Computed values

Pb3CdSnTe5 [R3m], +1.6% biaxial strain in the (0001) plane, other dimensions held
functional: LDA
calculated Eg (direct): 0.612 eV

In3Ga3Al4P6Sb4 [Cm]
functional: r2SCAN
average volume per atom: 25 Å³/atom